r2SCAN gives an In atom (with a share of the trapped electrons; neighbours O at 2.11, 2.21 and 2.39 Å; nearest metal Ga at 2.97 Å; 1.5 Å from the defect) at an O vacancy (charge 0; the missing O was bonded to 1 In, 1 Ga and 2 Zn; nearest metals In at 1.5 Å, Ga at 1.8 Å, Zn at 2.2 Å, Zn at 2.7 Å and Ga at 3.5 Å) in amorphous InGaZnO4 (cooled at 3 K/ps) (remark: not checked against measurements; a learned potential made the glass; includes a lasting rearrangement of the glass; with the core hole its sign may differ) an initial-state In 1s core-level shift (CLS) from the mean In binding energy in the defect-free film of 0.35 eV and an In 1s binding energy shift in the initial-state approximation, relative to the same atom without the defect of 0.45 eV.